First-principles data

Compound  Space group  Case  Functional  Remark  Result
alpha-cristobalite SiO2 (101) surface carrying 4.9 × 10¹⁴ single silanols/cm²  -  band of the Si-O stretch of O bonded to Al and Si (mixed with the Al-O stretch of O bonded to Al and Si; one mode per cell) at the reacting site after the step O-SiMe3* + AlMe3 → O-AlMe2* + SiMe4 (earlier: SiMe3(NMe2) binds at O-H and loses NMe2 as HNMe2), simulation cell of 1.6 nm²  PBEsol  such values missed their lab check in r2SCAN+rVV10; the product may have lower forms  band position (harmonic approximation) 1067 1/cm
h-BN-like GaN with 33.3% Lu substitution on the cation sublattice, layers constrained to be planar  -  in-plane lattice fixed to that of wurtzite (0001) at +1% biaxial strain, one Ga32Lu16N48 special quasirandom structure  PBEsol  not checked against measurements  total energy difference with respect to the wurtzite-phase film 275.8 meV per formula unit
monoclinic HfO2  P21/c  Sc on Hf's site next to a vacancy of O, on the O site with 3 Hf neighbours at a mean 2.08 Å, net spin 0 μB at charge +1 and 1 μB at charge 0, in a metastable form at charge 0  DD-r²SCAN  such barriers missed their lab check, and real ones can be far lower  classical electron-capture energy barrier from the crossing of the configuration-coordinate curves, initial charge +1 0.14 eV; nonradiative electron capture barrier in the Marcus approximation, charge state +1 before capture 0.11 eV
reaction CH3OH* → CH3* + OH* on Ru(0001) precovered with 1.9 (MeCp) per nm²  -  A = 1.59 nm²  rev-vdW-DF2  not checked against measurements  reaction energy with each species adsorbed separately -0.97 eV